Simulation summary

formula & space group & system & theory & remark & result \\
\hline
bromellite (beryllium oxide) & - & substitutional Se impurity at the O site (Se_{O}) & HSE06 hybrid DFT & a further charge may be stable; the carriers may be the host's own & lowest stable net charge -2 e \\
reconstructed bare monoclinic HfO2(001) with O then replaced by 2 Cl at 2.8 per nm² & - & recoil ejection of HfCl2 from the surface, kick along the outward normal to the group HfCl2 as a whole with ligands that it shared with its neighbours, which has 3 Hf-O and 2 Cl-Hf bonds to the surface and whose Hf lies 2.27 Å below the highest atom, 1.06 nm² cell at 0 K & RPBE on r2SCAN geometries & not checked against measurements & frozen-geometry removal energy E_rem of neutral HfCl2 12.82 eV \\
an O vacancy near the interface of amorphous La2O3 on amorphous HfO2 & - & 5.7 Å into the amorphous La2O3 from interface 1, at a site bonded to 4 La & HSE06 hybrid DFT & one site in one model; a metastable level; the glass itself may hold the carrier; a lower electronic state wasn't relaxed; the defect moves or rebonds away from this site; not converged with the cell's size; a lower structure may be missing; this method missed its lab check & +2/0 trap level above the valence band edge of amorphous La2O3 4.15 eV \\
orthorhombic Hf0.5Zr0.5O2(100) on amorphous SiO2 & - & added Cl atom (bonded to 1 Zr at 2.42 Å and 2 Hf at 2.52 to 2.82 Å; 0.6 Å into the orthorhombic Hf0.5Zr0.5O2 from the interface) at an O vacancy with added Cl (charge 0; spin moment 1 μB; 0.6 Å into the orthorhombic Hf0.5Zr0.5O2 from the interface) in a stack & HSE06 ΔSCF & atoms' shifts narrowly missed their lab check; one small model of the interface; the alloy is an ordered stand-in; the mean of any spin-split line & core-level Cl 2p3/2 binding energy (from the valence band maximum of orthorhombic Hf0.5Zr0.5O2, calibrated to one measured line) 196.17 eV \\
gaseous Co(tBu-dad)2 & - & name: bis(1,4-di-tert-butyl-1,4-diazabutadiene)cobalt & binary-encounter-Bethe (BEB) theory on Hartree-Fock orbitals with an ωB97M-V threshold & not checked against measurements; its ionization threshold is unsure; spin-contaminated & total EI cross section (50 eV) 55.6 Å²; total EI cross section (70 eV) 59.9 Å²; total EI cross section (100 eV) 59.1 Å²; total EI cross section (200 eV) 47.9 Å²; total EI cross section (500 eV) 28.6 Å²; total EI cross section (1000 eV) 17.5 Å² \\
amorphous oxide with a metal composition of In:Ga:Zn = 2:3:1 & - & O atom (bonded to 2 In and 2 Ga; 3.49 Å from the defect) at an O vacancy holding one H (charge +1; as H on metal; the missing O was bonded to 1 In, 1 Ga and 2 Zn; nearest metals Zn at 1.9 Å, Zn at 2.0 Å, Ga at 2.1 Å, In at 2.4 Å and In at 3.3 Å) & LAK on r2SCAN geometries & such values missed their lab check; a learned potential made the glass & ¹⁷O quadrupolar coupling constant C_Q 2.90 MHz \\
a single Ru adatom on monolayer 1T-PtS2 & - & - & rev-vdW-DF2 & the same calculation in r2SCAN+rVV10 missed its lab check on metal adatoms; the adatom is metastable, as it's lower once it enters or rearranges the surface; functionals disagree on its spin & atomic adsorption energy with respect to the isolated atom (negative means binding) -3.851 eV \\
β-Si3N4(0001) with 6.0 OH and 6.0 NH per nm² & - & etch step (*N)2Si(OH)2 + H2O(g) → (*N)Si(OH)3 + *NH (H2O breaking the Si-N back bond; once the site has reacted with 1 H2O; the site also has a dative bond to *NH2), 1.50 nm² cell & transition-state theory on HSE06-D3(BJ)//r2SCAN+rVV10 with a CCSD(T) cluster correction & r2SCAN+rVV10 missed its lab check on barriers; a higher saddle may lie on the way; includes the relief of any strain from the step before; the surface is metastable, as it has a lower form & log₁₀[r(1 Torr, 25 °C)/s⁻¹] for reaction from the gas phase (r per free site) -9.9; log₁₀[r(1 Torr, 250 °C)/s⁻¹] for reaction from the gas phase (r per free site) -4.9; log₁₀[r(1 Torr, 600 °C)/s⁻¹] for reaction from the gas phase (r per free site) -2.2; log₁₀ of the surface reaction rate constant k (s⁻¹) from the adsorbed state at 25 °C -9.5; log₁₀ of the surface reaction rate constant k (s⁻¹) from the adsorbed state at 250 °C -0.1; log₁₀ of the surface reaction rate constant k (s⁻¹) from the adsorbed state at 600 °C 4.9 \\
Aurivillius-phase SrBi2Ta2O9 & Cmc21 & Ag on Bi's site, with the pure elements as reservoirs & r2SCAN with HSE06 band edges & not checked against measurements & defect formation energy E^f for a mid-gap Fermi level 3.56 eV; favoured charge state with the Fermi energy at the middle of the band gap -2 e \\
gas-phase formation of SiBr3OCH2CH3 and HBr from SiBr4 and CH3CH2OH by protonolysis & - & - & ωB97X-D3(BJ) & - & reacting Si-Br bond length in reactant 1 2.18 Å; Mayer bond index for the Si-Br bond that reacts in the first reactant 1.26; Si Hirshfeld charge (first reactant) 0.25 e; H–O interatomic distance for the bond undergoing reaction in the second reactant 0.96 Å; H-O Mayer BO (reacting bond, reactant 2) 0.98 \\
bulk PbF2 & Fm-3m & etch reaction PbF2(s) + 2 H2(g) → PbH2(g) + 2 HF(g) & ωB97M-V//r2SCAN+rVV10 & only r2SCAN+rVV10 has a lab check's verdict & overall reaction energy per atom removed 4.43 eV \\
am-InGaZnO4 & - & Ga atom (bonded to 4 O; 3.59 Å from the defect) at an O vacancy (charge +2; the missing O was bonded to 1 In, 1 Ga and 2 Zn; nearest metals Zn at 2.2 Å, Zn at 2.4 Å, Ga at 2.5 Å, In at 2.6 Å and Ga at 3.5 Å) & LAK on r2SCAN geometries & such values missed their lab check; a learned potential made the glass & ⁷¹Ga NMR quadrupolar coupling parameter C_Q 16.6 MHz \\